First-principles data

rhombohedral MgZnSe<sub>2</sub> (R3m, No. 160) by MACE-MPA-0 (machine-learned potential) => lowest zone-center optical phonon frequency (negative if imaginary) 52.54 cm^-1
hexagonal Y<sub>2</sub>InGaS<sub>6</sub> (P-6m2, No. 187) by MACE-MPA-0 (machine-learned potential) => lowest zone-center optical phonon frequency (negative if imaginary) -136.4 cm^-1
K2TaBiO6 (Fm-3m) by DFT-r2SCAN => lowest zone-center optical phonon frequency (negative if imaginary) 94.88 cm^-1, birefringence Δn (n<sub>e</sub> − n<sub>o</sub>) 0.000
rhombohedral ZnGaPS (R3m, No. 160), -1.5% biaxial strain in the (0001) plane, other dimensions held by DFT-PBEsol => lowest zone-center optical phonon frequency (negative if imaginary) 67.81 cm^-1, orientationally averaged electronic relative permittivity ε<sub>r</sub>,∞ 8.082, orientationally averaged refractive index in the long-wavelength limit 2.843
AcH2 (Fm-3m), -2.25% uniaxial strain along [111], other dimensions held by DFT-r2SCAN => lowest zone-center optical phonon frequency (negative if imaginary) 799.0 cm^-1
tetragonal PbSi<sub>2</sub>N<sub>4</sub> (I-42d, No. 122) by MACE-MPA-0 (machine-learned potential) => lowest zone-center optical phonon frequency (negative if imaginary) 80.34 cm^-1
Cs2PbGeCl6 (P4/mmm) by PET-OMat-S (machine-learned potential) => lowest zone-center optical phonon frequency (negative if imaginary) -162.5 cm^-1
rhombohedral AlInO<sub>3</sub> (R3c, No. 161), -4.5% uniaxial strain along [11-20] by MACE-MPA-0 (machine-learned potential) => lowest zone-center optical phonon frequency (negative if imaginary) 140.0 cm^-1